Simulation summary

DFT (r2SCAN) predicts that Tl<sub>2</sub>Sn<sub>3</sub>O<sub>7</sub> [P-1, No. 2] has an average volume per atom of 17.4 Å³/atom.

DFT (r2SCAN) predicts that Ti<sub>3</sub>Cd<sub>2</sub>C<sub>2</sub> [R-3m, No. 166] has an average volume per atom of 14.4 Å³/atom.

DFT (r2SCAN) gives Sc2Rh3Ir [P63/mmc] an average volume per atom of 16.2 Å³/atom.

DFT (PBE) predicts that Na<sub>2</sub>ThP<sub>2</sub> [P-3m1, No. 164] has an average volume per atom of 24.7 Å³/atom.